With r²SCAN+rVV10+SOC, we obtain for a neutral vacant Nb site (Va$_{Nb}$) in Nb$_2$Hf$_2$CN$_3$ [P4/mmm, tetragonal] (32-atom host supercell, chemical potentials taken from the elemental phases) a defect formation energy of 1.83 eV.